formula	case	theory	remark	product-state length of the new Br-Ga bond [Å]
F-terminated β-Ga₂O₃(010) (11.6 F/nm²)	ligand transfer F* + SiBr4 → Br* + SiFBr3, which hands Br to a top Ga atom (originally bonded to 3 F and 2 O), cell area 1.37 nm²	r2SCAN+rVV10	the surface is metastable, as it has a lower form	2.47